Formula & Symmetry & Case & Functional & Remark & Substitution energy [eV] \\
\hline
WMoS₂Se₂ & P6̄m2, no. 187 & substitutional gallium impurity at the tungsten site (GaW), 1 in 4 & PBE & doubtful: it includes the strain energy of another functional's geometry & 3.8 \\